DFT results

At the DFT-HSE06 level, zinc at the gold position (Zn_Au) (next to 8 Au and 4 Nb) in NbAu3 (P4/mmm) (1 out of 24) shows a density of states within about 0.4 eV of the Fermi level of 0.451 states/eV per atom. According to DFT-r2SCAN, selenium at the tellurium position (Se_Te) (next to 3 Ag and 3 Sb) in Ag4GeSb3Te8 (R-3m) (Se doping level: 6.25%) has a density of states within about 0.4 eV of the Fermi level of 0.260 states/eV per atom.